Crystal, Space group, System, Method, Remark, Result
otherwise clean Si₀.₅Ge₀.₅(001)-(2×1) strained to the Si lattice constant (−2.0%), -, "reaction NH* → N* + H* (decomposition of an adsorbed fragment; the group's H moves to a surface Ge atom that is bonded to its site) bridging neighbouring atoms of two dimers in one row (Si and Si), cell cross-section 2.36 nm² parallel to the surface", r²SCAN+rVV10, one random arrangement of the alloy; the surface rearranged as it relaxed, bond distance of the new H-Ge bond in the product state 1.53 Å
"amorphous multicomponent oxide with In, Ga and Zn cations in a mole ratio of 1:3:6", -, "Zn atom (neighbours O at 1.89, 1.98, 2.01 and 2.48 Å; nearest metal Ga at 2.90 Å; 3.95 Å from the defect) at interstitial H (charge +1; as a hydroxyl; nearest metals Ga at 2.4 Å, Zn at 2.6 Å, Zn at 2.6 Å, Ga at 2.8 Å and Zn at 3.1 Å)", DFT (r2SCAN), "not checked against measurements; a learned potential made the glass; without the cell's charged background, about 0.2 eV higher per unit of positive charge; with the core hole its sign may differ", "ΔEB(Zn 1s, initial state) with respect to the pristine-film Zn average 1.06 eV; defect-induced initial-state shift in the Zn 1s binding energy of the same atom 0.37 eV"
decomposition of *IrCl(CO)₃ to *IrCl(CO)₂ and *CO on NH-modified Ir(111) (NH coverage 5.8 nm⁻²), -, 1.03 nm² of surface per periodic cell, RPBE//rev-vdW-DF2, "the layer rearranges into a higher form than its reference, and a lower one may exist", "ETS − E(gas-phase reactant) -0.39 eV; coverage-induced shift of the transition-state energy from its clean-surface value, both relative to the gas phase 1.14 eV"
monoclinic HfO2, P21/c, "Ba on Hf's site next to W on Hf's site, charge -2, spin 1, about C1 symmetry, nucleus: Hf with 7 O at 2.06 to 2.27 Å, 3.41 Å from the atom with the most spin", DD-PBE0 on HSE06 geometries, -, ∫(ρ↑ − ρ↓) dV over the atom's Voronoi cell 0.004 electrons
"the aqueous cleavage of the Si-Si bond of SiF-Si at a corner of a ten-atom cage cut from silicon and capped with H, as on a (111) face (a cluster model of silicon) by water (helped by H3PO4)", -, "3 further explicit waters, etchant at 1 mol/L, associative path", ωB97M-V/SMD//B3LYP-D4, this method missed its lab check, "Δ‡G at 25 °C (greatest increase from the reactants or any preceding local minimum) 107.0 kJ/mol; per-bond log10 TST rate (rate in s⁻¹) for 1 M etchant at T = 25 °C -6.0; log10 k_Eyring (second order, per bond, k in L mol⁻¹ s⁻¹, dilute limit, 25 °C) -6.0"
"AbbA CbA stacking of HfSSe (S-Hf-Se, bottom to top) on GaSe", -, "stacking listed bottom to top, anions in uppercase, layers strained to a common in-plane lattice constant", rev-vdW-DF2, not checked against measurements, absolute VBM position (referenced to the vacuum above) -5.998 eV; vacuum-aligned CBM (top-side vacuum reference) -5.203 eV
AlH2(hfac) adsorbed on Al/Cu-terminated η2-CuAl(001) (axes b < c < a), -, hfac: hexafluoroacetylacetonate, detailed balance with unit sticking on RPBE//rev-vdW-DF2, the same calculation in rev-vdW-DF2 missed its lab check on binding energies, log10 k_des(200 °C) in s⁻¹ 2.4; log10 k_des(300 °C) in s⁻¹ 5.4; log10 k_des(400 °C) in s⁻¹ 7.4
"Si–Si bond-breaking reaction of HF₂⁻ with SiF₃-SiF₃, a cluster model for silicon, in water", -, "explicit solvation by 3 further H2O, 1 mol dm⁻³ etchant, by an associative mechanism", r²SCAN-D4/SMD//B3LYP-D4, "this method missed its lab check; in ωB97M-V/SMD it lies below a neighboring minimum, so is no barrier from that side", "relative Gibbs energy of TS4 (2 H transfers, 25 °C, separated reactants taken as zero) -60.4 kJ/mol"